LDA on r²SCAN+rVV10 geometries gives a ferroelectric Pca2_1 Hf0.5Zr0.5O2(001) film sandwiched between Zr-terminated ZrB2(0001) electrodes under short-circuit conditions (8 cation planes thick, ordered alloy, AlB2-type ZrB2 strained to fit the film, abrupt single-domain model, polarization counted from cubic fluorite, polarized from bottom to top, with one O moved from the film's outermost layer into the electrode at the top interface, one per 79 Å², neutral cell) (remark: the same calculation in r2SCAN+rVV10 missed its lab check; the moved atom left the layer that it was put in; the film became distorted at an interface) a film-to-electrode O transfer energy ΔE of 0.10 eV.
r²SCAN ΔSCF on r²SCAN+rVV10 geometries gives a surface Co atom (bonded to 9 Co, and to Zr of the adsorbate; 0.2 Å below the adsorbate-free surface's top heavy atom) beside intact adsorbed ZrCl4 on pristine Co(0001) (coverage 1.19 per nm²) (remark: its lab check passed, but had no case like this; its calibration, in a metal, may not carry over; about the mean of a spin-split line) a binding energy of the Co 2p3/2 photoemission line (zero at the Fermi level, calibrated using one measured line) of 778.52 eV.
DFT (r2SCAN) gives an O atom (bonded to 3 In and 1 Zn at 1.96 to 2.37 Å) in amorphous oxide with a metal composition of In:Ga:Zn = 2:1:3 (defect-free, quenched sample 6) (remark: such values missed their lab check; a learned potential made the glass) a ¹⁷O quadrupolar coupling constant C_Q of 2.70 MHz and an EFG tensor asymmetry of 0.77.
PW6B95-D3(BJ)//ωB97X-D3(BJ) gives gaseous Mo(NH2NH)I3 (remark: the singlet is spin-contaminated, so the true gap may be twice this) an ES − ET of 29.5 kJ mol⁻¹.
r²SCAN+rVV10 predicts that a shorted capacitor of tetragonal (P4mm) PbZr0.5Ti0.5O3 (001) between VN(001) electrodes (17 cation planes thick, ending in PbO, ordered alloy, rock-salt VN strained to fit the film, abrupt single-domain model, planes counted from the interface that the polarization points away from) (remark: not checked against measurements) has an average cation Bader charge in cation layer 7 of 1.40 e, an average cation Bader charge in cation layer 8 of 2.45 e, an average cation Bader charge in cation layer 9 of 1.40 e, an average cation Bader charge in cation layer 10 of 2.45 e, an average cation Bader charge in cation layer 11 of 1.40 e and an average cation Bader charge in cation layer 12 of 2.45 e.
DFT (r2SCAN) predicts that an O atom (bonded to 3 Ga at 1.87 to 1.93 Å) in amorphous Ga2O3 (defect-free, quenched sample 7) (remark: such values missed their lab check; a learned potential made the glass) has a ¹⁷O quadrupolar coupling constant C_Q of 5.09 MHz and an EFG tensor asymmetry of 0.31.
r²SCAN+rVV10 predicts that a loss peak (mostly the symmetric C-H stretch of CH3 bonded to N) in the infrared difference spectrum (after less before, reacting groups only, field normal to the surface, 20 cm-1 line width) of the step O-H* + O-SiMe2(NMe2)* → (O)2SiMe2* + HNMe2 (earlier: SiMe2(NMe2)2 binds at O-H and loses NMe2 as HNMe2) on amorphous InGaZnO4 surface carrying 6.9 × 10¹⁴ OH/cm² (1.2 nm² cell) (remark: such values missed their lab check in r2SCAN+rVV10; one small patch, and a learned potential made the glass; the product may have lower forms) has a wave number (harmonic) of 2970 1/cm.
DD-PBE0 on HSE06 geometries gives Al_Si-Te_Si in diamond cubic silicon in Fd-3m (charge 0, spin 1/2, about C3v symmetry, nucleus: Te with 3 Si at 2.62 Å and 1 Al at 2.69 Å, part of the defect, 2.62 Å from the atom with the most spin) (remark: the cell is far too small for this state; the isotropic part lacks core polarization) a Fermi contact hyperfine coupling of ¹²⁵Te of -2224 MHz and an anisotropic ¹²⁵Te hyperfine constant b (A∥ = a + 2b) of -27.1 MHz.
TASK on r²SCAN geometries gives heavily doped GaP (F-43m) with 3.12% substitution of Ga by Be ([Be] = 7.7×10²⁰ cm⁻³) (periodic array of neutral dopants, at the undoped r2SCAN lattice, no spin-orbit coupling) (remark: not checked against measurements) an energy of the L valley above the CBM (undoped) of 0.232 eV, a shift of the L-point conduction band valley relative to EC after doping of -0.002 eV, a position of the Γ conduction-band minimum relative to Ec before doping of 0.797 eV and a change in Γ-valley energy upon doping, measured from the conduction band edge of 0.002 eV.
transition-state theory on RPBE//r²SCAN+rVV10 gives the reaction O-GaMe2* + MeNH2 → O-GaMe(NHMe)* + CH4 (co-reactant's ligand exchange; following O-H* + GaMe3 → O-GaMe2* + CH4; the grafted Ga is bonded to one O and one OH of the surface) on low-cristobalite SiO2(101) carrying 4.9 single (Q³) SiOH groups per 100 Å² (1.63 nm² cell) (remark: r2SCAN+rVV10 missed its lab check on barriers) a lg(k/s⁻¹) for passage over the barrier from the adsorbed state at 100 °C of -4.0, a lg(k/s⁻¹) for passage over the barrier from the adsorbed state at 200 °C of -0.6, a lg(k/s⁻¹) for passage over the barrier from the adsorbed state at 300 °C of 1.6 and a lg(k/s⁻¹) for passage over the barrier from the adsorbed state at 400 °C of 3.1.
RPBE//r²SCAN+rVV10 predicts that the etch step SF6(g) → 3 F (each on 1 Al) + SF3 (near the surface, with no covalent bond to it), where the SF3 is held as a cation (SF6 breaking its S-F bond) on pristine α-Al2O3(0001) (1.37 nm² cell) (remark: not checked against measurements) has an adsorption energy before reaction (negative if bound) of 0.17 eV and a reaction energy relative to the separated reactants of -2.79 eV.
r²SCAN-D4//ωB97X-D3(BJ) predicts that the reactant complex of the gas-phase reaction MoH2Cp2 + Si(OOH)(OSiH3)3 → MoH(OOSi(OSiH3)3)Cp2 + H2 (singlet; second reactant: a molecular model of a hydroperoxide; surface modeled: silica) (remark: not checked against measurements) has a 298 K enthalpy referenced to the isolated reactants of -54.2 kJ mol⁻¹.